{"compound": "tetragonal ordered Al0.5In0.5N", "space_group": "P4/mmm", "method": "DFT-r2SCAN", "remark": "doubtful: it includes the strain energy of another functional's geometry", "mixing enthalpy with respect to Fm-3m AlN and Fm-3m InN [meV atom⁻¹]": 322.1}
{"compound": "AlIn3N4", "space_group": "Pm-3m", "method": "r2SCAN+D3(BJ)", "remark": "doubtful: it includes the strain energy of another functional's geometry", "mixing enthalpy with respect to Fm-3m AlN and Fm-3m InN [meV atom⁻¹]": 212.7}